Computed values

At the r2SCAN+rVV10 + transition-state theory with a kT/h prefactor level, O-vacancy defect near the interface of an amorphous Y2O3 film on amorphous SiO2 (1.3 Å into the amorphous Y2O3 from interface 1, total charge 0, reaction: among the atoms of the O vacancy + H2, a step that breaks Y-O, Y-H, Y-O and Y-H and forms Y-H, Y-O, Y-H and Y-H) (remark: one path at one site in one model; a more direct path may be much lower; an end point may not be fully relaxed; more than one step, with one saddle converged; the path dips below its end; not checked against measurements) shows a log10(k_reverse [s⁻¹]) at 125 °C, incl. ZPE of -2.9 and a log10(k_reverse [s⁻¹]) at 400 °C, incl. ZPE of 3.8.
At the RPBE + transition-state theory with a kT/h prefactor level, a regular C-O bond near the interface of SiO2 on 4H-SiC(1-100) (0.4 Å into the amorphous SiO2 from interface 1, total charge 0, reaction: C-O + H2O → C-OH + H-O) (remark: one path at one site in one model; may include a change elsewhere in the stack; the products have a lower arrangement; not checked against measurements) shows a log10(k_reverse [s⁻¹]) at 125 °C, incl. ZPE of -3.5 and a log10(k_reverse [s⁻¹]) at 400 °C, incl. ZPE of 3.4.